Task: estimate the r2SCAN+rVV10 result for the reaction In-O-H* + GaMe3 → In-O-GaMe2* + CH4 (next cycle's ligand exchange; following O-H* + InMe3 → O-InMe2* + CH4 and then O-InMe2* + H2O → O-InMe(OH)* + CH4 and then O-InMe(OH)* + H2O → O-In(OH)2* + CH4; the grafted In is bonded to one O and one OH of the surface) on SiO2(101) (α-cristobalite, 4.9 single silanols/nm²) (computational cell spanning 1.63 nm^2) (remark: the saddle covers only a later part of the step; the starting surface has a lower form).
Answer: TS bond length of the new H-C bond 1.41 angstrom, TS bond length of the new Ga-O bond 1.86 angstrom, TS bond length of the scissile O-H bond 1.25 angstrom, TS bond length of the scissile Ga-C bond 4.33 angstrom and lower bound on the magnitude of the TS imaginary frequency 1396 cm-1

Q: What does r2SCAN+rVV10 give for the reaction NH3(g) + CH3* → NH2* + CH4(g) (exchange with a surface group; the molecule's H atom bonds to the surface group's C atom, and the rest of the molecule stays on the surface) at a surface Ga atom on otherwise H-capped GaN(0001) (in-plane strain ε = −3.0%) (three out of four top-layer atoms carry H, as does an Ga next to the site, 0.99 nm² simulation cell)?
A: The d(H–C) at the TS (bond formed) is 1.25 angstrom, the TS bond length of the N–H bond that is cleaved is 1.57 angstrom, the TS bond length of the Ga–C bond that is cleaved is 2.26 angstrom and the lower bound on ν_imag at the transition state is 755 cm-1.

Task: estimate the r2SCAN+rVV10 result for the reaction O-H* + ZnEt2 → O-ZnEt* + C2H6 (first ligand exchange) on hydroxylated monoclinic HfO2 (-111) with terminal OH, bridging OH and H2O densities of 2.3, 2.3 and 2.3 nm⁻² respectively (1.31 nm² simulation cell) (remark: other bonds change too).
Answer: d(H–C) at the TS (bond formed) 1.45 angstrom, d(Zn–O) at the TS (bond formed) 2.05 angstrom, TS bond length of the O–H bond that is cleaved 1.21 angstrom, TS bond length of the Zn–C bond that is cleaved 2.13 angstrom and lower bound on ν_imag at the transition state 966 cm-1